Computed values

## wurtzite GaN, interstitial tungsten atom (W_i), charge +3, spin 1/2, about Cs symmetry, nucleus: W with 5 N at 1.97 to 2.49 Å and 1 Ga at 2.40 Å, part of the defect and with the most spin
HSE results
remark: transition-metal guests' couplings missed their lab check; the orbital term is left out, and may be large; the isotropic part lacks core polarization; in a test radical the isotropic part was over 25% off the all-electron value
anisotropic ¹⁸³W hyperfine coupling constant b (A∥ = a + 2b): -29.4 MHz